Computed values

Calculations on the (100) surface of HfRhNiZn (space group I-4m2) (10.1 Å film) with HSE06 (remark: doubtful: it includes the strain energy of another functional's geometry) yield a surface energy σ of 2.04 J m-2. Calculations on the (11-20) face of rhombohedral LaNa3Cl6 (space group R-3, rhombohedral) (14.0 Å thick film) with PET-OMAD-S (machine-learned potential) yield a surface energy σ of 0.18 J m-2.